- S-site CN substitutional in a freestanding trigonal-prismatic (2H) MoS₂ monolayer: rev-vdW-DF2 (remark: not checked against measurements) formation energy when neutral (from graphite, N2 gas and α-S) 3.58 eV
- a vacancy of Se in free-standing monolayer WSe2 (2H) under 4% biaxial tension: HSE06 (remark: not checked against measurements) formation energy when neutral (from solid Se) 3.65 eV, formation energy when neutral (W-rich) 2.75 eV, formation energy when neutral (Se-rich) 3.65 eV
- Mo-substitutional Ru in freestanding ML 2H-MoTe₂: rev-vdW-DF2 (remark: not checked against measurements) formation energy when neutral (from hcp Ru and bcc Mo) 1.15 eV
- Ag adatom defect in free-standing monolayer MoSe₂ (2H phase): HSE06 (remark: not checked against measurements) formation energy when neutral (from fcc Ag) 2.01 eV
- free-standing GaS monolayer with P at the S site: HSE06 (remark: not checked against measurements) formation energy when neutral (from black P and α-S) 2.11 eV
- intralayer interstitial Mo_i in free-standing Janus 2H MoSSe monolayer: r²SCAN+rVV10 (remark: the same atoms are lower as another defect; not checked against measurements) formation energy when neutral (from bcc Mo) 4.44 eV
- molybdenum atom replacing tungsten next to a missing sulfur atom in a free-standing 2H-WS₂ monolayer: r²SCAN+rVV10 (remark: not checked against measurements) formation energy when neutral (from bcc Mo, bcc W and α-S) 2.84 eV
- Mo on Hf's site in free-standing monolayer 1T-HfSe2: r²SCAN+rVV10 (remark: depends on the cell's size; not checked against measurements) formation energy when neutral (from bcc Mo and hcp Hf) 3.71 eV
- Bi on S's site in free-standing monolayer 1T-HfS2: HSE06 (remark: not checked against measurements) formation energy when neutral (from solid Bi and α-S) 3.68 eV
- cobalt on the nitrogen site in freestanding monolayer h-BN: r²SCAN+rVV10 (remark: depends on the cell's size; a lower bound, as the guest's own compounds aren't counted; not checked against measurements) formation energy when neutral (B-rich, with Co from hcp Co) 5.25 eV, formation energy when neutral (N-rich, with Co from hcp Co) 7.94 eV
- free-standing InSe monolayer with F at the Se site: HSE06 (remark: not checked against measurements) formation energy when neutral (from F2 gas and solid Se) -0.91 eV
- free-standing GaSe monolayer with H at the Se site: rev-vdW-DF2 (remark: not checked against measurements) formation energy when neutral (from H2 gas and solid Se) 2.83 eV
- C on Sb's site in free-standing monolayer antimonene (buckled honeycomb): rev-vdW-DF2 (remark: not checked against measurements) formation energy when neutral (from graphite and solid Sb) 3.37 eV, formation energy when neutral (with Sb from the monolayer itself and the rest from the elements) 3.57 eV
- Mo on Zr's site in free-standing monolayer 1T-ZrS2: rev-vdW-DF2 (remark: a lower bound, as the guest's own compounds aren't counted; not checked against measurements) formation energy when neutral (Zr-rich, with Mo from bcc Mo) 3.95 eV, formation energy when neutral (S-rich, with Mo from bcc Mo) -0.75 eV
- Pt-site Os in free-standing 1T-PtSe₂ single layer: HSE06 (remark: a hybrid suits the metal reservoir poorly; not checked against measurements) formation energy when neutral (from hcp Os and fcc Pt) 1.88 eV
- Ir on Pt's site beside a vacancy of S in free-standing monolayer 1T-PtS2: r²SCAN+rVV10 (remark: a lower bound, as the guest's own compounds aren't counted; not checked against measurements) formation energy when neutral (Pt-rich, with Ir from fcc Ir) 1.96 eV, formation energy when neutral (S-rich, with Ir from fcc Ir) 1.41 eV